Computed values

- MnS4Zn3 (P3m1), at T = 300 K: r2SCAN meta-GGA frequency below which heat is carried in 100 nm grains (50%) 70 cm-1, frequency below which heat is carried in 100 nm grains (90%) 138 cm-1
- AgGeO5Ta (C2/c): r2SCAN meta-GGA nearest neighbours (Ge–O) 1.75 Å, nearest neighbours (Ta–O) 1.95 Å, nearest neighbours (Ag–O) 2.39 Å
- CaFeF5 (P21/c): r²SCAN+U vibrational free energy (50 K) 50 meV/atom, vibrational free energy (100 K) 48 meV/atom, vibrational free energy (200 K) 35 meV/atom, vibrational free energy (298 K) 13 meV/atom, vibrational free energy (600 K) -92 meV/atom, vibrational free energy (1000 K) -289 meV/atom
- tellurium(IV) oxide (C2): r2SCAN meta-GGA highest phonon frequency 790 cm-1, highest longitudinal phonon frequency at gamma 790 cm-1, mean phonon frequency 334 cm-1, Debye temperature of the mean phonon frequency 640 K, widest phonon gap 62 cm-1, zero point energy 62.1 meV/atom [experimental value: TeO2 (tetragonal, P41212): Debye temperature 250.5 K (293 K, from elastic constants, Hill average of measured single-crystal constants)]
- As2Se3 (R-3m), holes: HSE06+SOC Seebeck coefficient at 300 K (doping 1e+18 per cm³) 558 μV/K, Seebeck coefficient at 300 K (doping 1e+19 per cm³) 361 μV/K, Seebeck coefficient at 300 K (doping 1e+20 per cm³) 177 μV/K, Seebeck coefficient at 300 K (doping 1e+21 per cm³) 52 μV/K
- AgAuK2Te2 (P-6m2): r²SCAN+rVV10 mean phonon frequency (K) 110 cm-1, mean phonon frequency (Ag) 86 cm-1, mean phonon frequency (Au) 60 cm-1, mean phonon frequency (Te) 98 cm-1
- AuNa3S2 (R-3c): r2SCAN meta-GGA electronic permittivity 4.00, ionic permittivity 3.26, refractive index 2.00, birefringence 0.392, reflectance below the gap 0.111, electronic polarisability 16.6 Å³ per formula unit
- manganese sulphate (Cmcm): r²SCAN+U and HSE06 static dielectric constant 8.4
- AlO3Si (P-31m), electrons in the conduction band: r²SCAN+SOC highest power factor over relaxation time (300 K) 33 ×10¹⁰ W/(m K² s), highest power factor over relaxation time (600 K) 47 ×10¹⁰ W/(m K² s), highest power factor over relaxation time (900 K) 53 ×10¹⁰ W/(m K² s)
- BiTeO4 (C2): r2SCAN meta-GGA rms displacement at 298 K (Bi, a) 0.085 Å, rms displacement at 298 K (Bi, b) 0.089 Å, rms displacement at 298 K (Bi, c) 0.092 Å, rms displacement at 298 K (Te, a) 0.087 Å, rms displacement at 298 K (Te, b) 0.072 Å, rms displacement at 298 K (Te, c) 0.074 Å
- Ag2S4SnSr (I222): HSE06+SOC undoped conductivity over relaxation time (600 K) 5.7e-05 ×10¹⁸ per Ω m s, undoped conductivity over relaxation time (900 K) 0.0037 ×10¹⁸ per Ω m s
- Mg2Zr3Pd3 (P63/mcm): r2SCAN meta-GGA resistivity at 300 K 120.0 μΩ cm
- Ba2InLaS5 (Cmc21): r²SCAN+rVV10 and r²SCAN largest shear thickness coupling k2 3.5 %, largest clamped film e31f 0.40 C/m², largest harvesting figure 1.1 GPa
- YAuSnS3 (Pnma), at 600 K: r2SCAN meta-GGA frequency below which heat is carried (50%) 28 cm-1, frequency below which heat is carried (90%) 117 cm-1
- Cl2Cs2N2O6Pb (I41/amd): r2SCAN meta-GGA rms displacement at 298 K (Cs, c) 0.218 Å, rms displacement at 298 K (Cs, perpendicular to c) 0.179 Å, rms displacement at 298 K (Pb, c) 0.150 Å, rms displacement at 298 K (Pb, perpendicular to c) 0.116 Å, rms displacement at 298 K (N, c) 0.154 Å, rms displacement at 298 K (N, perpendicular to c) 0.145 Å
- AuMg2 (Pnma), Au 4f7/2 core level: HSE06 hybrid DFT binding energy from the Fermi level 83.87 eV